First-principles data

We ran DFT (r2SCAN) on NbMn6Ge6 (P6/mmm) and found that its formation energy is -0.19 eV per atom.
When Sr3Ta4O12F2 (R-3m) is calculated with DFT (r2SCAN), the calculated band gap is 3.89 eV.